Calculated properties

Calculations on Ta$_7$Mo [I4/mmm, no. 139] with EAM (force field) yield an elastic modulus C$_{44}$ of 88.08 GPa, a VRH Poisson's ratio of 0.338, a longitudinal sound speed in the polycrystalline material of 4.282 km/s, a polycrystalline shear wave velocity of 2.117 km/s and a θ$_D$^el of 271.8 K.